Computed values

the reaction Ir(EtCp)(cod)* → Ir(EtCp)* + cod* on Ir(211) precovered with 7.7 O per nm², 1.82 nm² cell, cod: 1,5-cyclooctadiene by rev-vdW-DF2 (remark: this method missed its lab check on clean surfaces' barriers) → activation barrier from the adsorbed reactant 1.42 eV
the reaction CH3CH2OH* → CH3CH2O* + H* on Mo(110) precovered with 2.3 (Cp) per nm², 1.75 nm² cell by RPBE//rev-vdW-DF2 (remark: the reactant is unbound in this method, so this means little) → activation barrier from the adsorbed reactant 0.30 eV
the reaction CH3OH* → CH3* + OH* on Rh(111) precovered with 1.9 (Cp) per nm², 1.57 nm² cell by r2SCAN+rVV10//rev-vdW-DF2 (remark: the same calculation in rev-vdW-DF2 missed its lab check on clean surfaces' barriers; a lower path, on which other bonds change too, may exist; the slab's lower magnetic state isn't used) → activation barrier from the adsorbed reactant 2.01 eV, reverse activation barrier from the separately adsorbed products 2.39 eV, energy of the transition state relative to the gas-phase reactant 1.39 eV
the reaction N2O* → N2* + O* on Ru(0001) precovered with 2.9 PF3 per nm², 1.02 nm² cell by rev-vdW-DF2 (remark: this method missed its lab check on clean surfaces' barriers) → activation barrier from the adsorbed reactant 0.10 eV, reverse activation barrier from the separately adsorbed products 2.97 eV, energy of the transition state relative to the gas-phase reactant -1.08 eV, energy of the transition state less that on the clean surface, both relative to the gas 0.13 eV
decomposition of SiFI2* into SiI2* and F* over Ni/Si-terminated NiSi(010) (lattice constants ordered b < a < c) by optB88-vdW//rev-vdW-DF2 (remark: the same calculation in rev-vdW-DF2 missed its lab check; further bonds break past the saddle) → activation barrier from the adsorbed reactant 0.47 eV
reaction Al(hfac)Cl2* → AlCl2* + hfac* on Al/Cu-terminated η2-CuAl(001) (axes b < c < a), hfac: hexafluoroacetylacetonate by RPBE//rev-vdW-DF2 → activation barrier from the adsorbed reactant 1.17 eV, energy of the transition state relative to the gas-phase reactant 0.07 eV
HfSi(210) surface reaction SiHBr3* → SiHBr2* + Br* (Si-terminated slab, cell edges b < c < a) by rev-vdW-DF2 (remark: this method missed its lab check; the barrier may be too low, as DFT didn't follow the whole path; it probably has a faster way to split) → activation barrier from the adsorbed reactant 0.05 eV, energy of the transition state relative to the gas-phase reactant -2.01 eV
the reaction Co(iPr-amd)2* → Co(CH3CH(CH3)NC(CH2)NCH(CH3)CH3)(iPr-amd)* + H* on Si-terminated CoSi2(111) precovered with 4.0 I per nm², 1.49 nm² cell, iPr-amd: N,N'-diisopropylacetamidinate by optB88-vdW//rev-vdW-DF2 (remark: the same calculation in rev-vdW-DF2 missed its lab check on clean surfaces' barriers) → activation barrier from the adsorbed reactant 1.69 eV
CH2CHCHCH* → CHCHCHCH* + H* on the Al-terminated Ni2Al3(10-11) surface by optB88-vdW//rev-vdW-DF2 (remark: the same calculation in rev-vdW-DF2 missed its lab check) → activation barrier from the adsorbed reactant 1.33 eV
reaction AlH2Cl* → AlHCl* + H* on Al-terminated D023-ZrAl3(110) by rev-vdW-DF2 (remark: this method missed its lab check) → activation barrier from the adsorbed reactant 0.35 eV, energy of the transition state relative to the gas-phase reactant -1.79 eV
reaction HCl* → Cl* + H* on Ni-terminated δ-Ni2Si(100) (axes b < a < c) precovered with 5.7 Cl per nm², slab cell with a surface area of 1.05 nm² by optB88-vdW//rev-vdW-DF2 (remark: the same calculation in rev-vdW-DF2 missed its lab check on clean surfaces' barriers; an adsorbed state may be short-lived) → activation barrier from the adsorbed reactant 0.40 eV
decomposition of adsorbed CH3N(CH3)NH to adsorbed N(CH3)2 and adsorbed NH on Hf/N-terminated HfN(100) by RPBE//rev-vdW-DF2 → activation barrier from the adsorbed reactant 0.74 eV
reaction Ti(CH3)Cp2* → Ti(CH3)(Cp)* + (Cp)* on Si/Ti-terminated C54-TiSi2(131) (axes a < b < c) by RPBE//rev-vdW-DF2 (remark: an adsorbate's ring lies on the surface, and has nearly left its metal) → activation barrier from the adsorbed reactant 0.08 eV
dissociation of adsorbed SiH3Cl into SiH2Cl* and H* on Si-terminated Mo3Si(110) bearing 3.7 PF3 per nm², slab cell with a surface area of 1.35 nm² by rev-vdW-DF2 (remark: this method missed its lab check on clean surfaces' barriers; the layer rearranges into a higher form than its reference, and a lower one may exist) → activation barrier from the adsorbed reactant 0.25 eV, reverse activation barrier from the separately adsorbed products 0.36 eV, energy of the transition state relative to the gas-phase reactant -0.65 eV, energy of the transition state less that on the clean surface, both relative to the gas 0.75 eV
SiF2N(CH3)2* → N(CH3)2* + SiF2* on the Mo/Si-terminated tetragonal MoSi2(110) surface by r2SCAN+rVV10//rev-vdW-DF2 (remark: the same calculation in rev-vdW-DF2 missed its lab check) → activation barrier from the adsorbed reactant 1.11 eV
reaction AlH3(N(CH3)3)* → AlH2(N(CH3)3)* + H* on Al/Rh-terminated RhAl(110) precovered with 15.8 Al per nm², slab cell with a surface area of 1.01 nm² by rev-vdW-DF2 (remark: this method missed its lab check on clean surfaces' barriers; the surface itself rearranges; an adsorbed state may be short-lived; the barrier may be too high, as the path starts above the reactants' lowest state) → activation barrier from the adsorbed reactant 0.61 eV
CH2N* → HCN* + H* on the Al-terminated NiAl(100) surface by optB88-vdW//rev-vdW-DF2 (remark: the same calculation in rev-vdW-DF2 missed its lab check; the barrier may be too low, as DFT didn't follow the whole path) → activation barrier from the adsorbed reactant 0.67 eV